Computed values

Crystal & Symmetry & System & Functional & Remark & Result \\
\hline
Lu2InF7 & Cmmm & - & SevenNet-0 (machine-learned potential) & - & volume 16.6 Å³/atom \\
orthorhombic CsHO(110) & Pnma & thickness t = 9.2 Å & DFT (PBEsol) & - & surface energy 0.17 J/m2 \\
orthorhombic CuBiSF2 & Cmcm & - & r2SCAN+D3(BJ)+SOC & - & calculated smallest direct gap 2.007 eV \\
orthorhombic RuCoCu2Al5 intermetallic & Imm2 & (010) surface, thickness t = 6.2 Å & MS-PBEl & doubtful: it includes the strain energy of another functional's geometry & surface energy 1.22 J/m2 \\
tetragonal TiMn2Pt intermetallic & P4/mmm & - & PBEsol+DMFT & - & largest lasting moment of a d shell in the paramagnet 3.048 μB; largest instantaneous moment of a d shell 3.338 μB \\
tetragonal zirconium indium germanide Zr4InGe & P4/mcc & Vac_Ge[0], 24-atom supercell, elemental reference states & DFT-LDA & doubtful: it includes the strain energy of another functional's geometry & formation energy 3.72 eV \\
trigonal strontium copper selenide SrCu2Se2(11-20) & P-3m1 & thickness t = 8.2 Å & DFT (PBEsol) & - & surface energy 0.45 J/m2 \\
orthorhombic iridium nickel germanide IrNiGe2 & Pmc21 & - & AM05 & - & density of states within about 0.4 eV of the Fermi level 0.330 states/eV per atom \\